We ran r2SCAN on HSE06 geometries on a Ti–Si defect pair (Ti<sub>Hf</sub>–Si<sub>Hf</sub>) in m-hafnium(IV) oxide (charge +1, spin 1/2, about C1 symmetry, nucleus: O with 3 Hf at 2.04 to 2.14 Å, 4.8 Å from the atom with the most spin) (remark: a lower, rearranged state exists) and found that its electric quadrupole interaction constant eQV_zz/h of O-17 is 0.40 MHz and its atomic spin population (Voronoi partitioning) is 0.033 electrons.